DFT results

crystal, space group, case, theory, remark, result
monoclinic Ge13 Sn1, "Cm, no. 8", -2% biaxial strain in the (010) plane, SevenNet-l3i5 (machine-learned potential), -, strain energy per atom 5.810 meV per atom; mean biaxial stress (tension positive) -1.912 GPa
monoclinic Pb1 S3 Se3 Zn5, "Cm, no. 8", -, DFT-PBEsol, -, ΔHf -0.6 eV/atom
La2PdNiAl6, P4mm, -, DFT-PBE, -, lattice constant a 4.341 Å; unit-cell edge length c 10.60 Å
hcp Zn, P63/mmc, +1% uniaxial strain along [0001], DFT-r2SCAN, -, density of states within about 0.2 eV of the Fermi energy 0.178 states/eV per atom; mean Fermi velocity ⟨vF⟩ 15.08 10⁵ m/s; stress along the uniaxial loading direction (positive for tension) 1.417 GPa
orthorhombic Lu2 Nb1 O8 Ta1, "Immm, no. 71", "+2.4% uniaxial strain along [001], other dimensions held", DFT-PBEsol, -, strain energy per atom 6.378 meV per atom; stress along the uniaxial loading direction (positive for tension) 6.828 GPa
WS2, -, sheet, DFT-r2SCAN, without LO-TO splitting, maximum zone-center phonon frequency (no LO-TO splitting) 436 cm-1
tetragonal Mg2 S1 Se1, "P-4m2, no. 115", -, r2SCAN+rVV10, -, atomic volume 24 Å³ per atom
orthorhombic S1 Se2 Sn5 Te2, "Imm2, no. 44", "+3% biaxial strain in the (100) plane, other dimensions held", DFT-PBEsol, -, average nearest-neighbour interatomic distance 2.922 Å; minimum first-shell distance around S 2.795 Å; maximum first-shell S–neighbour separation r_max 3.155 Å
orthorhombic Ni4 O5, "Cmcm, no. 63", -, MACE-MPA-0 (machine-learned potential), -, atomic volume 9 Å³ per atom
GaAlAs2, R3m, -2.4% biaxial strain in the (0001) plane, DFT-PBEsol, -, strain perpendicular to the (0001) plane 1.258 %
rock-salt TaC, Fm-3m, -, DFT-PBEsol, -, density of states within about 0.2 eV of the Fermi energy 0.312 states/eV per atom; mean Fermi velocity ⟨vF⟩ 9.633 10⁵ m/s
antifluorite Be2C, -, "-2.25% uniaxial strain along [111], other dimensions held", DFT-PBE, -, hole effective mass (harmonic mean over directions) 0.297 m_e
Ta2RuFe, P4/mmm, -, DFT-r2SCAN, -, density of states within about 0.2 eV of the Fermi energy 0.560 states/eV per atom; mean Fermi velocity ⟨vF⟩ 3.991 10⁵ m/s; electron spin polarization in an energy window around EF 38.89 %; largest local magnetic moment (spin contribution) 1.870 μB
orthorhombic Na1 O8 Ta3, "Pmmn, no. 59", -, DFT-PBE, -, conduction-band effective mass 1.07 m_e
Co2CS, Pmn21, -0.5% biaxial strain in the (010) plane, DFT-PBE, doubtful, unit-cell edge length c 5.190 Å
trigonal Al2 In1 N3, "P3m1, no. 156", +3% uniaxial strain along [11-20], DFT-PBE, -, average transverse strain -0.787 %